HSE06 predicts that the (001) facet of Ca$_{3}$Pd$_{4}$Bi$_{2}$ (C2/m, No. 12) (8.9 Å thick layer) has a calculated band gap of 0.00 eV.

HSE06 gives Sc2Hf2N3 (C2/m) a calculated band gap of 0.00 eV.

HSE06 gives the (100) facet of SrPd$_{2}$Si$_{2}$ (I4/mmm, No. 139) (6.4 Å thick layer) a calculated band gap of 0.00 eV.

CAM-B3LYP gives Cd$_{2}$HgTe$_{3}$ (Cmc2$_{1}$, No. 36) a calculated band gap of 3.34 eV.

B3PW91 gives Cu$_{4}$La$_{3}$SbO$_{4}$S$_{2}$Se$_{2}$ (I4mm, No. 107) a calculated band gap of 3.04 eV.

r²SCAN+SOC predicts that the (100) facet of Ta$_{4}$Rh$_{5}$ (I4/mmm, No. 139) (16.8 Å thick layer) has a calculated band gap of 0.00 eV.

HSE06@PBE predicts that Ca$_{2}$Zn$_{2}$SO$_{3}$ (Pmm2, No. 25) has a calculated band gap of 2.46 eV.

r²SCAN predicts that the (100) surface of WRuNi2 (I-4m2) (3.7 Å film) has a calculated band gap of 0.00 eV.

HSE06+D3 predicts that a 2D sheet of ordered Hf$_{0.5}$Zr$_{0.25}$Ti$_{0.25}$Se$_{2}$ (C2/m, No. 12) (3 monolayers) has a calculated band gap of 0.77 eV.

HSE06 predicts that the (11-20) surface of BaCaAs2 (P-6m2) (11.8 Å film) has a calculated band gap of 0.17 eV.

r²SCAN+rVV10 predicts that VCl2I (Cmcm) has a calculated band gap of 0.00 eV.

HSE06 predicts that LaScTiRuO6 (R3) has a calculated band gap of 2.68 eV.

HSE06 predicts that the (101) facet of TaPt (P4/mmm, No. 123) (9.2 Å thick layer) has a calculated band gap of 0.00 eV. In experiments on bulk TaPt (phase not stated), the band gap is 0 eV (a metal, no gap).

HSE06 gives the (001) surface of BaPd4B (Pnma) (6.0 Å film) a calculated band gap of 0.00 eV.

HSE06 predicts that the (11-20) surface of La2RuAlO6 (R-3) (11.1 Å film) has a calculated band gap of 1.78 eV.

r²SCAN predicts that CsHO (Cmc2$_{1}$, No. 36) has a calculated band gap of 4.53 eV.

PBEsol+D3(BJ) predicts that MgZn$_{2}$S$_{2}$Te (Imm2, No. 44) has a calculated band gap of 1.00 eV.

HSE06 gives a (110)-oriented slab of Hf$_{5}$RuRh$_{4}$ (~9 Å thick, outermost Rh replaced by Ni) a calculated band gap of 0.00 eV.

HSE06 gives Zr$_{4}$NiZn$_{3}$ (P4/mmm, No. 123) a calculated band gap of 0.00 eV.

HSE06 predicts that Hf2TiSi2 (P4/mbm) has a calculated band gap of 0.00 eV.

r²SCAN predicts that the (100) facet of Si$_{2}$C (disilicon carbide) (I$\bar{4}$m2, No. 119) (4.9 Å thick layer) has a calculated band gap of 0.00 eV.

OFR2 predicts that Ge (C2/m) has a calculated band gap of 0.00 eV.

r²SCAN predicts that the (11-20) surface of NiCuSb2 (P-3m1) (8.1 Å film) has a calculated band gap of 0.00 eV.

HSE12 gives the (100) surface of La4InTe3 (I4/mmm) (16.0 Å film) a calculated band gap of 0.00 eV.

r²SCAN gives the (001) facet of NiFe (I4$_{1}$/amd, No. 141) (12.4 Å thick layer) a calculated band gap of 0.00 eV.

HISS gives Sr$_{2}$FeRuO$_{6}$ (Fm$\bar{3}$m, No. 225) a calculated band gap of 2.31 eV.

HSE06 gives the (11$\bar{2}$0) facet of MoRu$_{7}$ (P$\bar{6}$m2, No. 187) (5.4 Å thick layer) a calculated band gap of 0.00 eV.

PBEsol predicts that the (11-20) surface of PdAg (P-6m2) (4.2 Å film) has a calculated band gap of 0.00 eV.

BEEF-vdW predicts that the (11$\bar{2}$0) facet of Sr$_{2}$SbBr (R$\bar{3}$m, No. 166) (4.7 Å thick layer) has a calculated band gap of 0.96 eV.

TASK gives In$_{4}$Al$_{2}$B$_{2}$Sb$_{5}$As$_{3}$ (Imm2, No. 44) a calculated band gap of 0.00 eV.

HSE06 predicts that H$_{4}$MnO$_{2}$Cl$_{2}$ (C2/m, No. 12) (remark: not the ground state) has a calculated band gap of 4.88 eV.

HSE12s gives Cr2Al3 (P4132) a calculated band gap of 0.00 eV.